{"compound": "CaPbSn₂O₆", "space_group": "Amm2, #38", "method": "PBE0", "calculated lowest direct bandgap [eV]": 4.202}